Calculated properties

| Crystal | Symmetry | Theory | Result |
|---|---|---|---|
| AgF₈IrNa₂ | P2/m | r2SCAN | energy above the ground-state hull 15 meV atom⁻¹; cohesion energy 3.68 eV per atom; theoretical density 4.84 g cm⁻³; ΔHf (incl. SOC) -2.103 eV per atom |
| CuSe₃SrY | Cmcm | r2SCAN | energy above the ground-state hull 0.0 meV atom⁻¹; cohesion energy 4.70 eV per atom; theoretical density 5.39 g cm⁻³ |